Task: estimate the detailed balance with unit sticking on RPBE//rev-vdW-DF2 result for AlH2(acetylacetonate) adsorbed on Al/Ni-terminated NiAl(110) (acac: acetylacetonate) (remark: the same calculation in rev-vdW-DF2 missed its lab check on binding energies).
Answer: log10 of the thermal desorption rate constant k_des in s⁻¹ at 200 °C 7.4, log10 of the thermal desorption rate constant k_des in s⁻¹ at 300 °C 9.2 and log10 of the thermal desorption rate constant k_des in s⁻¹ at 400 °C 10.4

Q: What does detailed balance with unit sticking on rev-vdW-DF2 give for N2 on Si-terminated HfSi(210) (b < c < a setting) (remark: this method missed its lab check on binding energies)?
A: The log10 of the thermal desorption rate constant k_des in s⁻¹ at 200 °C is 7.8, the log10 of the thermal desorption rate constant k_des in s⁻¹ at 300 °C is 8.9 and the log10 of the thermal desorption rate constant k_des in s⁻¹ at 400 °C is 9.8.

Task: estimate the detailed balance with unit sticking on rev-vdW-DF2 result for CH3 adsorbed on Sc/Si-terminated ScSi(010) (axes c < a < b) (remark: this method missed its lab check on binding energies; the program warned about an electronic state).
Answer: log10 of the thermal desorption rate constant k_des in s⁻¹ at 200 °C -8.1, log10 of the thermal desorption rate constant k_des in s⁻¹ at 300 °C -3.9 and log10 of the thermal desorption rate constant k_des in s⁻¹ at 400 °C -1.1

Task: estimate the detailed balance with unit sticking on optB88-vdW//rev-vdW-DF2 result for SiI3CH2CHCH2 adsorbed on Si-terminated MnP-type RhSi(011) (axes b < a < c) (remark: the same calculation in rev-vdW-DF2 missed its lab check on binding energies).
Answer: log10 of the thermal desorption rate constant k_des in s⁻¹ at 200 °C 3.6, log10 of the thermal desorption rate constant k_des in s⁻¹ at 300 °C 6.4 and log10 of the thermal desorption rate constant k_des in s⁻¹ at 400 °C 8.4

Q: What does detailed balance with unit sticking on optB88-vdW//rev-vdW-DF2 give for adsorbed SiClF3 on Ni/Si-terminated NiSi(111) (remark: the same calculation in rev-vdW-DF2 missed its lab check on binding energies)?
A: The log10 of the thermal desorption rate constant k_des in s⁻¹ at 200 °C is 12.3, the log10 of the thermal desorption rate constant k_des in s⁻¹ at 300 °C is 12.7 and the log10 of the thermal desorption rate constant k_des in s⁻¹ at 400 °C is 13.1.

Task: estimate the detailed balance with unit sticking on r2SCAN+rVV10//rev-vdW-DF2 result for BHCl2 on the (110) surface of tungsten (remark: the same calculation in rev-vdW-DF2 missed its lab check on binding energies).
Answer: log10 of the thermal desorption rate constant k_des in s⁻¹ at 200 °C -11.9, log10 of the thermal desorption rate constant k_des in s⁻¹ at 300 °C -6.8 and log10 of the thermal desorption rate constant k_des in s⁻¹ at 400 °C -3.3

Q: What does detailed balance with unit sticking on optB88-vdW//rev-vdW-DF2 give for SiH3N(CH3)2 adsorbed on Si-terminated TiSi(210) (axes b < c < a) (remark: the same calculation in rev-vdW-DF2 missed its lab check on binding energies)?
A: The log10 of the thermal desorption rate constant k_des in s⁻¹ at 200 °C is 2.5, the log10 of the thermal desorption rate constant k_des in s⁻¹ at 300 °C is 5.3 and the log10 of the thermal desorption rate constant k_des in s⁻¹ at 400 °C is 7.2.

Task: estimate the detailed balance with unit sticking on RPBE//rev-vdW-DF2 result for CH2CCH2 on the (111) surface of molybdenum (remark: the same calculation in rev-vdW-DF2 missed its lab check on binding energies).
Answer: log10 of the thermal desorption rate constant k_des in s⁻¹ at 200 °C -0.5, log10 of the thermal desorption rate constant k_des in s⁻¹ at 300 °C 2.6 and log10 of the thermal desorption rate constant k_des in s⁻¹ at 400 °C 4.8

Q: What does detailed balance with unit sticking on RPBE//rev-vdW-DF2 give for CO adsorbed on Ni-terminated δ-Ni2Si(100) (axes b < a < c) (remark: the same calculation in rev-vdW-DF2 missed its lab check on binding energies)?
A: The log10 of the thermal desorption rate constant k_des in s⁻¹ at 200 °C is 0.2, the log10 of the thermal desorption rate constant k_des in s⁻¹ at 300 °C is 2.9 and the log10 of the thermal desorption rate constant k_des in s⁻¹ at 400 °C is 4.7.

Q: What does detailed balance with unit sticking on rev-vdW-DF2 give for RuO2 adsorbed on Ru(10-15) (remark: this method missed its lab check on binding energies)?
A: The log10 of the thermal desorption rate constant k_des in s⁻¹ at 200 °C is -51.3, the log10 of the thermal desorption rate constant k_des in s⁻¹ at 300 °C is -39.3 and the log10 of the thermal desorption rate constant k_des in s⁻¹ at 400 °C is -30.9.

Task: estimate the detailed balance with unit sticking on optB88-vdW//rev-vdW-DF2 result for surface-bound cyclo[CH2CH2CH2CH2CHCH] on Si-terminated TiSi2(111) in the C54 structure (remark: the same calculation in rev-vdW-DF2 missed its lab check on binding energies).
Answer: log10 of the thermal desorption rate constant k_des in s⁻¹ at 200 °C 9.4, log10 of the thermal desorption rate constant k_des in s⁻¹ at 300 °C 10.8 and log10 of the thermal desorption rate constant k_des in s⁻¹ at 400 °C 11.8

Task: estimate the detailed balance with unit sticking on RPBE//rev-vdW-DF2 result for adsorbed C2H4 on Co/Si-terminated CoSi(100) (remark: the same calculation in rev-vdW-DF2 missed its lab check on binding energies).
Answer: log10 of the thermal desorption rate constant k_des in s⁻¹ at 200 °C 9.6, log10 of the thermal desorption rate constant k_des in s⁻¹ at 300 °C 10.8 and log10 of the thermal desorption rate constant k_des in s⁻¹ at 400 °C 11.5

Task: estimate the detailed balance with unit sticking on optB88-vdW//rev-vdW-DF2 result for surface-bound MoOBr on (10-11)-oriented hexagonal MoSi2 with silicon termination (remark: the same calculation in rev-vdW-DF2 missed its lab check on binding energies).
Answer: log10 of the thermal desorption rate constant k_des in s⁻¹ at 200 °C -38.6, log10 of the thermal desorption rate constant k_des in s⁻¹ at 300 °C -28.6 and log10 of the thermal desorption rate constant k_des in s⁻¹ at 400 °C -21.5

Task: estimate the detailed balance with unit sticking on optB88-vdW//rev-vdW-DF2 result for SiBr3Cl adsorbed on Si-terminated tetragonal WSi2(112) (remark: the same calculation in rev-vdW-DF2 missed its lab check on binding energies).
Answer: log10 of the thermal desorption rate constant k_des in s⁻¹ at 200 °C 10.8, log10 of the thermal desorption rate constant k_des in s⁻¹ at 300 °C 11.8 and log10 of the thermal desorption rate constant k_des in s⁻¹ at 400 °C 12.5

Q: What does detailed balance with unit sticking on optB88-vdW//rev-vdW-DF2 give for HF adsorbed on Mo/N-terminated β-Mo2N(001) (remark: the same calculation in rev-vdW-DF2 missed its lab check on binding energies)?
A: The log10 of the thermal desorption rate constant k_des in s⁻¹ at 200 °C is 9.5, the log10 of the thermal desorption rate constant k_des in s⁻¹ at 300 °C is 10.4 and the log10 of the thermal desorption rate constant k_des in s⁻¹ at 400 °C is 10.9.

Task: estimate the detailed balance with unit sticking on rev-vdW-DF2 result for SiHF3 adsorbed on CsCl-type RuSi(110) with Ru/Si termination (remark: this method missed its lab check on binding energies; a pose with a barely broken bond is lower; some starts fell apart, so it may be short-lived).
Answer: log10 of the thermal desorption rate constant k_des in s⁻¹ at 200 °C 13.5, log10 of the thermal desorption rate constant k_des in s⁻¹ at 300 °C 13.7 and log10 of the thermal desorption rate constant k_des in s⁻¹ at 400 °C 13.8

Task: estimate the detailed balance with unit sticking on r2SCAN+rVV10//rev-vdW-DF2 result for cyclo[C(CH3)CH2CH2CH2CH](ads) on Ir(211) (remark: the same calculation in rev-vdW-DF2 missed its lab check on binding energies).
Answer: log10 of the thermal desorption rate constant k_des in s⁻¹ at 200 °C -9.9, log10 of the thermal desorption rate constant k_des in s⁻¹ at 300 °C -5.1 and log10 of the thermal desorption rate constant k_des in s⁻¹ at 400 °C -1.7

Q: What does detailed balance with unit sticking on r2SCAN+rVV10//rev-vdW-DF2 give for CH3OH on the (111) surface of rhodium (remark: the same calculation in rev-vdW-DF2 missed its lab check on binding energies; the slab's lower magnetic state isn't used)?
A: The log10 of the thermal desorption rate constant k_des in s⁻¹ at 200 °C is 7.9, the log10 of the thermal desorption rate constant k_des in s⁻¹ at 300 °C is 9.2 and the log10 of the thermal desorption rate constant k_des in s⁻¹ at 400 °C is 10.1.

Task: estimate the detailed balance with unit sticking on optB88-vdW//rev-vdW-DF2 result for adsorbed H2 on Al/Sc-terminated Al3Sc(111) (remark: the same calculation in rev-vdW-DF2 missed its lab check on binding energies).
Answer: log10 of the thermal desorption rate constant k_des in s⁻¹ at 200 °C 11.9, log10 of the thermal desorption rate constant k_des in s⁻¹ at 300 °C 12.2 and log10 of the thermal desorption rate constant k_des in s⁻¹ at 400 °C 12.4

Task: estimate the detailed balance with unit sticking on rev-vdW-DF2 result for ZrF4 adsorbed on Si-terminated ZrSi2(021) (axes c < a < b) (remark: this method missed its lab check on binding energies).
Answer: log10 of the thermal desorption rate constant k_des in s⁻¹ at 200 °C 5.4, log10 of the thermal desorption rate constant k_des in s⁻¹ at 300 °C 7.4 and log10 of the thermal desorption rate constant k_des in s⁻¹ at 400 °C 8.8

Q: What does detailed balance with unit sticking on rev-vdW-DF2 give for adsorbed CH3CHCH2 on Co/Si-terminated CoSi2(110) (remark: this method missed its lab check on binding energies)?
A: The log10 of the thermal desorption rate constant k_des in s⁻¹ at 200 °C is 4.1, the log10 of the thermal desorption rate constant k_des in s⁻¹ at 300 °C is 6.5 and the log10 of the thermal desorption rate constant k_des in s⁻¹ at 400 °C is 8.1.

Q: What does detailed balance with unit sticking on RPBE//rev-vdW-DF2 give for Al(CH3)2F on the γ-TiAl(110) surface terminated by Al (remark: the same calculation in rev-vdW-DF2 missed its lab check on binding energies)?
A: The log10 of the thermal desorption rate constant k_des in s⁻¹ at 200 °C is 11.6, the log10 of the thermal desorption rate constant k_des in s⁻¹ at 300 °C is 12.7 and the log10 of the thermal desorption rate constant k_des in s⁻¹ at 400 °C is 13.5.

Q: What does detailed balance with unit sticking on rev-vdW-DF2 give for BH2Cl adsorbed on Cu(111) (remark: this method missed its lab check on binding energies)?
A: The log10 of the thermal desorption rate constant k_des in s⁻¹ at 200 °C is 6.3, the log10 of the thermal desorption rate constant k_des in s⁻¹ at 300 °C is 8.1 and the log10 of the thermal desorption rate constant k_des in s⁻¹ at 400 °C is 9.3.

Q: What does detailed balance with unit sticking on r2SCAN+rVV10//rev-vdW-DF2 give for CH4 on the (111) surface of platinum (remark: the same calculation in rev-vdW-DF2 missed its lab check on binding energies)?
A: The log10 of the thermal desorption rate constant k_des in s⁻¹ at 200 °C is 10.8, the log10 of the thermal desorption rate constant k_des in s⁻¹ at 300 °C is 11.0 and the log10 of the thermal desorption rate constant k_des in s⁻¹ at 400 °C is 11.1.

Task: estimate the detailed balance with unit sticking on rev-vdW-DF2 result for (CH3)3CNH2* on Si-terminated Mo3Si(110) (remark: this method missed its lab check on binding energies).
Answer: log10 of the thermal desorption rate constant k_des in s⁻¹ at 200 °C 5.3, log10 of the thermal desorption rate constant k_des in s⁻¹ at 300 °C 7.4 and log10 of the thermal desorption rate constant k_des in s⁻¹ at 400 °C 8.9

Q: What does detailed balance with unit sticking on optB88-vdW//rev-vdW-DF2 give for adsorbed N(CH3)3 on Al/Rh-terminated RhAl(110) (remark: the same calculation in rev-vdW-DF2 missed its lab check on binding energies)?
A: The log10 of the thermal desorption rate constant k_des in s⁻¹ at 200 °C is 5.7, the log10 of the thermal desorption rate constant k_des in s⁻¹ at 300 °C is 7.6 and the log10 of the thermal desorption rate constant k_des in s⁻¹ at 400 °C is 8.8.

Task: estimate the detailed balance with unit sticking on optB88-vdW//rev-vdW-DF2 result for atomic Cl adsorbed on Si-terminated IrSi(011) (axes b < a < c) (remark: the same calculation in rev-vdW-DF2 missed its lab check on binding energies).
Answer: log10 of the thermal desorption rate constant k_des in s⁻¹ at 200 °C -23.8, log10 of the thermal desorption rate constant k_des in s⁻¹ at 300 °C -17.2 and log10 of the thermal desorption rate constant k_des in s⁻¹ at 400 °C -12.6

Q: What does detailed balance with unit sticking on optB88-vdW//rev-vdW-DF2 give for TaBr5* on Si-terminated TaSi2(10-12) (remark: the same calculation in rev-vdW-DF2 missed its lab check on binding energies; some starts fell apart, so it may be short-lived)?
A: The log10 of the thermal desorption rate constant k_des in s⁻¹ at 200 °C is -2.2, the log10 of the thermal desorption rate constant k_des in s⁻¹ at 300 °C is 1.3 and the log10 of the thermal desorption rate constant k_des in s⁻¹ at 400 °C is 3.7.

Q: What does detailed balance with unit sticking on r2SCAN+rVV10//rev-vdW-DF2 give for AlCp adsorbed on Al-terminated Al3Ti(110) (remark: the same calculation in rev-vdW-DF2 missed its lab check on binding energies)?
A: The log10 of the thermal desorption rate constant k_des in s⁻¹ at 200 °C is -7.8, the log10 of the thermal desorption rate constant k_des in s⁻¹ at 300 °C is -3.7 and the log10 of the thermal desorption rate constant k_des in s⁻¹ at 400 °C is -0.8.

Task: estimate the detailed balance with unit sticking on optB88-vdW//rev-vdW-DF2 result for MoCl4* on Si-terminated Mo5Si3(110) (remark: the same calculation in rev-vdW-DF2 missed its lab check on binding energies; a bond is so stretched that an adsorbate may be little more than its pieces; some starts fell apart, so it may be short-lived).
Answer: log10 of the thermal desorption rate constant k_des in s⁻¹ at 200 °C -17.5, log10 of the thermal desorption rate constant k_des in s⁻¹ at 300 °C -11.2 and log10 of the thermal desorption rate constant k_des in s⁻¹ at 400 °C -6.8

Task: estimate the detailed balance with unit sticking on rev-vdW-DF2 result for Cu(hfac)(vtms) adsorbed on Al-terminated θ-CuAl2(001) (hfac: hexafluoroacetylacetonate, vtms: vinyltrimethylsilane, SiC5H12) (remark: this method missed its lab check on binding energies).
Answer: log10 of the thermal desorption rate constant k_des in s⁻¹ at 200 °C -16.0, log10 of the thermal desorption rate constant k_des in s⁻¹ at 300 °C -9.8 and log10 of the thermal desorption rate constant k_des in s⁻¹ at 400 °C -5.5

Task: estimate the detailed balance with unit sticking on rev-vdW-DF2 result for CH3CCH* on Si-terminated NiSi2(111) (remark: this method missed its lab check on binding energies).
Answer: log10 of the thermal desorption rate constant k_des in s⁻¹ at 200 °C -0.7, log10 of the thermal desorption rate constant k_des in s⁻¹ at 300 °C 2.5 and log10 of the thermal desorption rate constant k_des in s⁻¹ at 400 °C 4.7